Formula & Space group & Case & Theory & Remark & Result \\
\hline
(110)-oriented orthorhombic Ta$_{2}$Ni$_{2}$GeSi surface & Pmc2$_{1}$ & 9.8 Å film & BEEF-vdW & doubtful: it includes the strain energy of another functional's geometry & surface energy γ 2.53 J/m² \\
hexagonal Zr$_{5}$AlSb$_{3}$ & P6$_{3}$/mcm & point defect V$_{Al}^{×}$, 36-atom cell & DFT-r2SCAN & - & DOS near E$_{F}$ (about ±0.4 eV) 0.519 states/eV per atom \\
YScCTe & P63mc & neutral C interstitial, 32-atom cell & TASK & - & DOS near E$_{F}$ (about ±0.4 eV) 0.179 states/eV per atom \\
tetragonal PbPdF$_{4}$ & I4/mcm & point defect V$_{Pd}^{×}$, 24-atom cell, from the pure elements & DFT-PBEsol & - & E$_{f}$ 0.74 eV \\